At the binary-encounter-Bethe (BEB) theory on G0W0 levels//ωB97X-D3(BJ) level, gaseous In(O2CH) (name: (formato)indium) (remark: not checked against measurements) shows a ⟨σ<sub>ion</sub> v⟩ for Maxwellian electrons at kT_e = 2 eV of 2.7e-16 m³/s, a ⟨σ<sub>ion</sub> v⟩ for Maxwellian electrons at kT_e = 3 eV of 2e-15 m³/s, a ⟨σ<sub>ion</sub> v⟩ for Maxwellian electrons at kT_e = 5 eV of 1.2e-14 m³/s and a ⟨σ<sub>ion</sub> v⟩ for Maxwellian electrons at kT_e = 10 eV of 6.2e-14 m³/s.

According to DFT (r2SCAN), a Ga atom (with a share of the trapped electrons; neighbours O at 1.85, 1.87 and 1.96 Å; nearest metal In at 2.70 Å; 1.87 Å from the defect) at an O vacancy holding one H (charge -1; as H on metal; the missing O was bonded to 3 In and 1 Ga; nearest metals In at 1.8 Å, Ga at 1.9 Å, In at 2.4 Å, In at 2.8 Å and In at 3.4 Å) in amorphous In-Ga-Zn oxide (In:Ga:Zn = 10:1:1) (remark: such values missed their lab check; a learned potential made the glass; it may ionize in a larger cell; metals trap two of the electrons, and in HSE06 such forms are almost never as stable as charge +1; the sign means little, as η is near 1) has a ⁷¹Ga quadrupolar coupling constant C_Q of 16.7 MHz and a quadrupolar asymmetry parameter η<sub>Q</sub> of 0.82.

At the optB86b-vdW on r²SCAN geometries level, Ca diffusing by the vacancy mechanism in ruthenium aluminide [Pm-3m] (replacing aluminum, with an aluminum-site vacancy as its partner) (remark: not checked against measurements; an upper bound; activation energies built on it missed their lab check) shows an activation energy for migration in three dimensions of 3.46 eV and a peak energy of the highest impurity–vacancy exchange step, measured from the most strongly bound impurity–vacancy pair of 2.38 eV.

At the transition-state theory on PBEsol level, Au/Pt(111) (single adatom, B step, triangular microfacet) (remark: the same calculation in r2SCAN+rVV10 missed its lab check on barriers) shows a step-edge diffusion hop rate per path along the lower side of the step at 25 °C of 7400 s⁻¹, a step-edge diffusion hop rate per path along the lower side of the step at 100 °C of 350000 s⁻¹, a step-edge diffusion hop rate per path along the lower side of the step at 250 °C of 2.9e+07 s⁻¹ and a step-edge diffusion hop rate per path along the lower side of the step at 400 °C of 3.3e+08 s⁻¹.

According to r²SCAN on r²SCAN+rVV10 geometries, one Ar atom in non-crystalline LaAlO<sub>3</sub> (lowest-energy solute site in one amorphous cell, centred 2.52 Å from the nearest atom of the solute-free host, minimum solute–host separation r(Ar–O) = 2.73 Å) (remark: not checked against measurements; a learned potential made the glass) has an energy of solution from the gas phase (negative if energetically favourable) of 1.09 eV.

According to r²SCAN on HSE06 geometries, the (Sc<sub>Hf</sub> + Y<sub>Zr</sub>) complex in ordered Hf<sub>0.5</sub>Zr<sub>0.5</sub>O<sub>2</sub> [Pc] (polar orthorhombic phase, Hf and Zr in alternate (001) planes, charge -1, spin 1/2, about C1 symmetry, nucleus: Sc with 7 O at 2.11 to 2.33 Å, part of the defect, 2.12 Å from the atom with the most spin) (remark: this charge is never the stable one) has a Voronoi atomic spin population ρ of -0.012 electrons.

According to rev-vdW-DF2, the reaction Si2H6* → 2 SiH3* on Ni/Si-terminated NiSi(111) precovered with 1.9 (Cp) per nm² (1.54 nm² of surface per periodic cell) (remark: this method missed its lab check on clean surfaces' barriers; only an estimate, as no saddle converged) has a reaction barrier measured from the adsorbed reactant of 0.54 eV, a reverse activation barrier from the separately adsorbed products of 1.97 eV and an E<sub>TS</sub> − E(gas-phase reactant) of 0.07 eV.

At the rev-vdW-DF2//r²SCAN+rVV10 level, the etch step (*C)3CF + F(g) → (*C)2CF2 + *C• (F• breaking the C-C back bond) on diamond(111) with every top-layer C capped by a single F (simulation cell with a 0.88 nm² cross-section parallel to the surface) (remark: not checked against measurements) shows an E<sub>ads</sub> before reaction (negative = bound) of -0.15 eV.

According to LC-ωPBE-D3(BJ)/SMD//B3LYP-D4, the SiF<sub>3</sub>-Ge(SiH<sub>3</sub>)<sub>3</sub> + HO<sub>2</sub>⁻ reaction in aqueous solution (Si–Ge bond oxidation, SiGe cluster model) (reactants plus 3 explicit H2O, etchant conc. 1 M, multistep oxidative route) (remark: this method missed its lab check; ωB97M-V's barriers for Ge and SiGe are far above those from measured etch rates) has a Δ‡G at 25 °C (greatest increase from the reactants or any preceding local minimum) of 59.3 kJ mol⁻¹ and a log10 k (Eyring, per bond, k in s⁻¹, 25 °C, 1 M etchant) of 2.4.

At the DFT (r2SCAN) level, an In atom (bonded to 6 O; to 7 O without the defect; 2.74 Å from the defect) at an O vacancy holding one H (charge +1; as H on metal; the missing O was bonded to 4 In; nearest metals In at 2.2 Å, In at 2.4 Å, In at 2.6 Å, In at 2.7 Å and Ga at 2.9 Å) in amorphous In-Ga oxide (In:Ga = 3:1) (remark: such values missed their lab check, which had only other elements; a learned potential made the glass) shows a ¹¹⁵In nuclear quadrupole coupling constant (C_Q) of 166 MHz and a quadrupolar asymmetry parameter η<sub>Q</sub> of 0.40.

According to B3LYP-D4/C-PCM, the aqueous oxidation of the Ge-Si bond of Ge(SiH3)3-SiH3 (a cluster model of SiGe) by H2O2 with HCl (3 further explicit waters, etchant at 1 mol/L, its parts already together, one-step oxidation) (remark: this method missed its lab check; ωB97M-V's barriers for Ge and SiGe are far above those from measured etch rates) has a Gibbs energy change at 25 °C on going from the structure at the foot of the ωB97M-V barrier to the one at its top of 117.4 kJ mol⁻¹.

According to DFT (r2SCAN), the (Cd<sub>Ga</sub> + Si<sub>Ga</sub>) complex in zinc-blende gallium phosphide (charge 0, atom: Cd with 4 P at 2.49 to 2.53 Å, part of the defect) has a QTAIM atomic charge of Cd in the ground state of 0.57 e.

According to r²SCAN-D4/SMD//B3LYP-D4, hydrolysis of the In–As bond in the InAs cluster model In(OH)<sub>2</sub>(H<sub>2</sub>O)-AsH<sub>2</sub> by H2O in aqueous solution (1 extra explicit H2O, pure water with no added etchant, hydrolytic mechanism) (remark: this method missed its lab check; a structure keeps a stray imaginary mode; includes the metal's uptake of water; the metal may hold too few waters) has a product-complex free energy at 25 °C, referenced to the free reactants of 51.5 kJ mol⁻¹.

According to hybrid DFT (HSE06), the (Al<sub>Hf</sub> + W<sub>Hf</sub>) complex in monoclinic hafnium oxide [P2<sub>1</sub>/c] (charge -1, spin 1, about C1 symmetry, nucleus: Hf with 7 O at 2.04 to 2.25 Å, 3.45 Å from the atom with the most spin) (remark: hardly checked against measurements for such a metal; the isotropic part lacks core polarization) has a ¹⁷⁷Hf principal hyperfine coupling constant (smallest in magnitude) of 7.08 MHz, a ¹⁷⁷Hf HFC principal value A<sub>ii</sub> (second largest in magnitude) of 7.54 MHz and a hafnium-177 hyperfine interaction tensor eigenvalue farthest from zero of 8.09 MHz.

According to optB86b-vdW on r²SCAN geometries, Au diffusing by the vacancy mechanism in Ru<sub>2</sub>Al<sub>3</sub> [I4/mmm] (from substitutional Au on the Al sublattice plus an Al vacancy, the most stable pair having Au on an Ru site) (remark: not checked against measurements; the host rearranges differently round the pair and the lone vacancy) has an impurity–vacancy binding energy (positive if attractive) of 0.35 eV.

According to rev-vdW-DF2//r²SCAN+rVV10, the etch step (*O)2Si(OH)2 + H2O(g) → (*O)Si(OH)3 + *OH (H2O breaking the Si-O back bond, with a neighbouring group of the surface as the proton's relay; once the site has reacted with 1 H2O) on amorphous Si<sub>2</sub>N<sub>2</sub>O with surface concentrations [NH<sub>2</sub>] = 1.7 nm⁻², [OH] = 3.4 nm⁻² and [NH] = 3.4 nm⁻² (initial d(Si-O) = 1.60, 1.63, 1.63, 1.63 Å at the reacting Si, 1.63 Å bond broken, cell area 1.18 nm²) (remark: not checked against measurements; its edge-sharing tetrahedra may be unusually reactive; one patch of a glass that a learned potential made; one site of one small amorphous model; the surface is metastable, as it has a lower form) has a ΔE (separated reactants → product) of -0.44 eV.